Computed values

At the rev-vdW-DF2 level, CH2C(CH)N* + O* → CHC(CH)N* + OH* on Mo(111) (remark: this method missed its lab check) shows an activation energy Ea (reference: reactants adsorbed separately) of 1.55 eV.